compound	space group	functional	energy gain from the polar distortion [meV per atom]	ferroelectric switching barrier [meV per atom]
WSBr4	No. 79	optB86b-vdW	93.8	93.8
Bi4CdSe7	No. 164	vdW-DF3-opt2	0.0	0.0
Na2Hf(OH)6	R-3	r2SCAN+rVV10	0.0	0.0
K2GeCl4F2	No. 12	r2SCAN, an upper bound	0.0	0.0
WO3	No. 46	r2SCAN	26.0	26.0
BiBO3	R3m	r2SCAN	0.6	9.7